Calculated properties

1. bare (110)-oriented NiAl surface, ordered monolayer of the sulfonic acid C6H6O3S (R-SO3H → RSO3* + ½ H2, R = phenyl), 3.46 × 10¹⁴ molecules/cm², 2 per cell: optB88-vdW on rev-vdW-DF2 geometries (remark: not checked against measurements) energy change per molecule on reaction of the gas with the uncoated surface (negative if energy is released) -2.35 eV
2. bare (110)-oriented RuAl surface, ordered monolayer of the thiol C12H10S (R-SH → RS* + ½ H2, R = biphenyl-4-yl), 3.19 × 10¹⁴ molecules/cm², 2 per cell: rev-vdW-DF2 (remark: not checked against measurements; r2SCAN+rVV10's magnetism here may be an artefact; a ring has leant over, and binds through its carbons) energy change per molecule on reaction of the gas with the uncoated surface (negative if energy is released) -2.86 eV, area-normalized reaction energy with respect to the uncoated substrate and the vapor (negative values favorable) -9.1 eV/nm²